Simulation summary

PW91 run on LiMn2O3 [C2/c] (remark: not the ground state) finished: density of states N(E) averaged over approximately E_F ± 0.4 eV = 0.345 states/eV per atom, spin polarization near the Fermi level = -5.07 %, maximum local spin moment = 4.070 Bohr magnetons
LDA run on Td-tungsten ditelluride finished: density of states N(E) averaged over approximately E_F ± 0.4 eV = 0.288 states/eV per atom
LDA run on Si3P4 [I-43d] (remark: doubtful) finished: density of states N(E) averaged over approximately E_F ± 0.4 eV = 0.281 states/eV per atom
PBE run on Cu1 Ir2 S4 [Fd-3m], at the lattice parameters of CuCo2S4 (remark: doubtful) finished: density of states N(E) averaged over approximately E_F ± 0.4 eV = 0.428 states/eV per atom
SCAN run on hP12-tungsten diboride [P6_3/mmc], -2.4% biaxial strain in (10-10), no Poisson relaxation finished: density of states N(E) averaged over approximately E_F ± 0.4 eV = 0.233 states/eV per atom
PBEsol run on Ge2 Si6 Ti5 W3 [Pmm2] finished: density of states N(E) averaged over approximately E_F ± 0.4 eV = 0.495 states/eV per atom
LDA run on Fe1 Ge1 Sn1 [Ima2], opposite spins on successive (001) layers finished: density of states N(E) averaged over approximately E_F ± 0.4 eV = 0.413 states/eV per atom, maximum local spin moment = 1.737 Bohr magnetons, E − E_FM (reference started ferromagnetic) = -46.09 meV per Fe atom
LAK run on B2 Si1 Ta5 [I4/mcm], at the lattice parameters of V5B2Si finished: density of states N(E) averaged over approximately E_F ± 0.4 eV = 0.293 states/eV per atom
PBE run on Nb3 Ta1 Te8 [P2/m] finished: density of states N(E) averaged over approximately E_F ± 0.4 eV = 0.642 states/eV per atom
PBE run on Mn5 Si6 Zr5 [P31m] finished: density of states N(E) averaged over approximately E_F ± 0.4 eV = 0.732 states/eV per atom, spin polarization near the Fermi level = -8.19 %, maximum local spin moment = 2.862 Bohr magnetons
GFN1-xTB (tight binding) run on Mo1 Nb2 Se8 W1 [Pmm2] finished: density of states N(E) averaged over approximately E_F ± 0.4 eV = 0.555 states/eV per atom
PBEsol run on Ti2WAl9 [P4/mmm], -0.8% uniaxial strain along [001] finished: density of states N(E) averaged over approximately E_F ± 0.4 eV = 0.604 states/eV per atom
rev-vdW-DF2 run on iron selenide (FeSe) [Cmme], +3% axial strain in the [010] direction finished: density of states N(E) averaged over approximately E_F ± 0.4 eV = 0.644 states/eV per atom, maximum local spin moment = 1.461 Bohr magnetons, strain-induced change in total energy = 6.018 meV atom⁻¹, uniaxial stress (tension positive) = 3.405 GPa
PBEsol run on Hf1 Ni3 [P6_3/mmc] finished: density of states N(E) averaged over approximately E_F ± 0.4 eV = 0.193 states/eV per atom
LDA run on MnNi2Sb [P4/mmm], P4/mmm order with 67% unlike pairs finished: density of states N(E) averaged over approximately E_F ± 0.4 eV = 0.826 states/eV per atom, spin polarization near the Fermi level = -26.89 %, maximum local spin moment = 2.371 Bohr magnetons, ΔE relative to the Fm-3m configuration = -1.248 meV atom⁻¹
PBEsol run on spinel LiTi2O4 [Fd-3m] finished: density of states N(E) averaged over approximately E_F ± 0.4 eV = 0.336 states/eV per atom
PBE run on Ir1 Ni1 Si2 Ti2 [P2_1/m], -0.75% axial strain in the [001] direction (remark: doubtful: the average over energy may be far from the value at the Fermi level itself, and can even change the other way) finished: density of states N(E) averaged over approximately E_F ± 0.4 eV = 0.676 states/eV per atom
PBE+D3(BJ) run on S1 Sb8 Se3 [P3m1], at the lattice parameters of Bi8Se3S (remark: doubtful) finished: density of states N(E) averaged over approximately E_F ± 0.4 eV = 0.468 states/eV per atom
optB88-vdW run on HfZrMoN3 [P3m1], +2.4% biaxial strain in the (0001) plane, other dimensions held finished: density of states N(E) averaged over approximately E_F ± 0.4 eV = 0.438 states/eV per atom
r2SCAN run on vanadium dioxide(B) [C2/m] finished: density of states N(E) averaged over approximately E_F ± 0.4 eV = 0.351 states/eV per atom, spin polarization near the Fermi level = 99.98 %, maximum local spin moment = 0.951 Bohr magnetons
r2SCAN run on Ge1 Mo1 Si7 W3 [Pmm2], [001]–[010] shear strain: +0.75% finished: density of states N(E) averaged over approximately E_F ± 0.4 eV = 0.108 states/eV per atom, strain-induced change in total energy = 0.502 meV atom⁻¹, shear stress = 1.577 GPa
LDA run on B2 C3 O3 Zn6 [Pmm2], external pressure of 9 GPa finished: density of states N(E) averaged over approximately E_F ± 0.4 eV = 0.196 states/eV per atom
PBEsol run on NbMn2 [P63/mmc], spins ferromagnetic finished: density of states N(E) averaged over approximately E_F ± 0.4 eV = 1.486 states/eV per atom, spin polarization near the Fermi level = 0.15 %, maximum local spin moment = 0.434 Bohr magnetons
r2SCAN+rVV10 run on Ru3RhCo2Al6 [Cmmm], -0.8% biaxial strain in the (001) plane finished: density of states N(E) averaged over approximately E_F ± 0.4 eV = 0.507 states/eV per atom
rev-vdW-DF2 run on Al3 Ga3 N4 Sb2 [P3m1], external pressure of 2 GPa (remark: doubtful: the average over energy may be far from the value at the Fermi level itself, and can even change the other way) finished: density of states N(E) averaged over approximately E_F ± 0.4 eV = 0.217 states/eV per atom
PBE run on CoAl2 [I4/mmm] finished: density of states N(E) averaged over approximately E_F ± 0.4 eV = 0.578 states/eV per atom
PBE run on As8 B5 Sb3 [Pm] (remark: doubtful: the average over energy may be far from the value at the Fermi level itself, and can even change the other way) finished: density of states N(E) averaged over approximately E_F ± 0.4 eV = 0.180 states/eV per atom
PBEsol run on CoNi5Cu2Al8 [Cmmm] finished: density of states N(E) averaged over approximately E_F ± 0.4 eV = 0.399 states/eV per atom
PBEsol run on nickel (Ni), opposite spins on successive (001) layers (remark: doubtful) finished: density of states N(E) averaged over approximately E_F ± 0.4 eV = 2.127 states/eV per atom
TPSS run on Co1 Fe1 [C2/c] finished: density of states N(E) averaged over approximately E_F ± 0.4 eV = 0.652 states/eV per atom, spin polarization near the Fermi level = -53.28 %, maximum local spin moment = 2.679 Bohr magnetons; vs measured: Co1 Fe1 (Pm-3m): ordered moment 2.9 μB (for Fe)
rev-vdW-DF2 run on Ag5Cu2Al5 [P3m1] (remark: doubtful) finished: density of states N(E) averaged over approximately E_F ± 0.4 eV = 0.348 states/eV per atom
r2SCAN run on Nb3 O9 Pb2 Sn1 [P-3m1], ε_biax = -1.6% in the (0001) plane finished: density of states N(E) averaged over approximately E_F ± 0.4 eV = 0.349 states/eV per atom, strain-induced change in total energy = 1.495 meV atom⁻¹, avg. in-plane stress (+ = tension) = -1.242 GPa